DFT results

Formula, Space group, Theory, Remark, CBM effective mass [m0]
Lu7InO12, #6, r2SCAN+rVV10, -, 0.63
MgCdZn4S6, #25, DFT-PBEsol, -, 0.18
MgCu2GeTe3Se, Cm, DFT (r2SCAN), doubtful, 0.30
BiSbS2F2, #31, DFT (LDA), -, 0.53
TiPtS2Se2, #12, r2SCAN+rVV10, doubtful: the gap is so narrow that the bands may be inverted, 0.45
Ca3At4I2, P-1, rVV10, doubtful, 0.67
Zn2Ge2PAs3, #5, mBJ, doubtful, 0.11
La3LuS4TeSe, P1, DFT (r2SCAN), -, 0.65
GaPOSe2S, #1, DFT-PBEsol, -, 0.85
HgSnCl6, #148, TM, -, 0.40
LaYO4, #8, OFR2, -, 1.32
Cd2BeS2Te, #119, DFT-PBEsol, -, 0.13
MgZrIrAl, #216, DFT (LDA), -, 1.20
Ca2MgAl2Se6, #1, optPBE-vdW, -, 0.32
TiTeHI, R3m, TASK, -, 0.95
Rb2PtO2, #71, DFT-PBEsol, -, 1.56
CsK2AsO4, #121, DFT-PBEsol, -, 0.43
Li2HgSiSSe3, Cm, TPSS, -, 0.20
Cs2AlCl5, #107, DFT (r2SCAN), -, 0.59
PbB2ZrS5O, #1, DFT-PBEsol, -, 0.52
AgIn2S3I, #8, DFT-PBEsol, -, 0.15
SnSc2Te4, #166, r2SCAN+rVV10, -, 1.07
CsPbIrH6, P3m1, optB88-vdW, -, 1.03
KLuTe2, #166, hybrid DFT (HSE06), -, 0.41
K2TeI6, #225, hybrid DFT (HSE06), -, 0.29
AlGa2PAs2, I-4m2, DFT (LDA), -, 0.08
InGa3Al3P7, #160, r2SCAN-L, -, 0.41
LaIn2SbTe6, #6, rVV10, -, 0.22
Cs2RbIrCl6, #225, DFT-PBEsol, -, 0.70
CsCdTlF4, I4mm, AK13, -, 0.82
GaAlBAs3, #44, PBEsol+D3(BJ)-ATM, -, 0.32
SnGeSi2O8, #10, N12, -, 0.35